Simulation summary

With DFT-r2SCAN, we obtain for CsNdP4O12 (P21) an average phonon frequency of the Cs atoms of 52 cm^-1, an average phonon frequency of the Nd atoms of 142 cm^-1, an average phonon frequency of the P atoms of 641 cm^-1 and an average phonon frequency of the O atoms of 519 cm^-1.
Calculations on La<sub>3</sub>SbO<sub>3</sub> (C2/m) with DFT-r2SCAN yield an average phonon frequency of the La atoms of 124 cm^-1, an average phonon frequency of the Sb atoms of 99 cm^-1 and an average phonon frequency of the O atoms of 319 cm^-1.
Calculations on LaCo2B2 (I4/mmm) with DFT-r2SCAN yield an average phonon frequency of the La atoms of 104 cm^-1, an average phonon frequency of the Co atoms of 262 cm^-1 and an average phonon frequency of the B atoms of 525 cm^-1.
Calculations on Sb<sub>2</sub>S<sub>3</sub> (diantimony trisulfide) (P-1) with r2SCAN+rVV10 yield an average phonon frequency of the Sb atoms of 117 cm^-1 and an average phonon frequency of the S atoms of 220 cm^-1.
With DFT-r2SCAN, we obtain for laurionite (lead chloride hydroxide) an average phonon frequency of the Pb atoms of 67 cm^-1, an average phonon frequency of the O atoms of 365 cm^-1, an average phonon frequency of the H atoms of 1586 cm^-1 and an average phonon frequency of the Cl atoms of 113 cm^-1.
With DFT-r2SCAN, we obtain for LaVO<sub>4</sub> (lanthanum orthovanadate) (P4/nbm) an average phonon frequency of the La atoms of 129 cm^-1, an average phonon frequency of the V atoms of 401 cm^-1 and an average phonon frequency of the O atoms of 416 cm^-1.
Calculations on Ba<sub>2</sub>MnNbO<sub>6</sub> (C2/c) with r2SCAN+U yield an average phonon frequency of the Ba atoms of 113 cm^-1, an average phonon frequency of the Mn atoms of 262 cm^-1, an average phonon frequency of the Nb atoms of 252 cm^-1 and an average phonon frequency of the O atoms of 384 cm^-1.
With DFT-r2SCAN, we obtain for NaGdRe4O16·4H2O (P-4n2) an average phonon frequency of the Na atoms of 149 cm^-1, an average phonon frequency of the Gd atoms of 124 cm^-1, an average phonon frequency of the Re atoms of 193 cm^-1, an average phonon frequency of the O atoms of 446 cm^-1 and an average phonon frequency of the H atoms of 1661 cm^-1.